- Rb<sub>2</sub>HgF<sub>5</sub> (#123): r2SCAN frequency of the lowest Γ-point optical mode (negative values denote imaginary frequencies) 36.78 cm⁻¹
- HfPd2Cu (I4/mmm): r2SCAN frequency of the lowest Γ-point optical mode (negative values denote imaginary frequencies) 135.1 cm⁻¹
- TaNi (#123): PET-OMat-S (machine-learned potential) frequency of the lowest Γ-point optical mode (negative values denote imaginary frequencies) 161.0 cm⁻¹
- Cs2PbZn2O4 (C2/m): r2SCAN frequency of the lowest Γ-point optical mode (negative values denote imaginary frequencies) -44.15 cm⁻¹, one-third of the trace of the high-frequency dielectric tensor 4.388, long-wavelength index of refraction (isotropic average) 2.095